[r2SCAN] AuLi2Zn [#216]: bulk modulus K = 65 GPa
[r2SCAN+U] Na2Ni3O5 [#2]: bulk modulus K = 115 GPa
[r2SCAN] Cl2Cu3O4Sr2 [#139]: bulk modulus K = 64 GPa
[r2SCAN] Cd2Ge3O8 [P4332]: bulk modulus K = 149 GPa
[r2SCAN] Hf5N5O2 [#12]: bulk modulus K = 255 GPa
[r2SCAN+rVV10] Sb16Te3 [#166]: bulk modulus K = 39 GPa
[r2SCAN] AuCd-type IrMo: bulk modulus K = 332 GPa
[r2SCAN] BCdGaO4 [#82]: bulk modulus K = 142 GPa
[PBEsol] AuDyIn [#189]: bulk modulus K = 97 GPa
[r2SCAN+rVV10] Sb5Se8 [#216]: bulk modulus K = 32 GPa
[r2SCAN] Cd3Mg2S4Te [#119]: bulk modulus K = 55 GPa
[r2SCAN+rVV10] AsMnNi6 [#225]: bulk modulus K = 198 GPa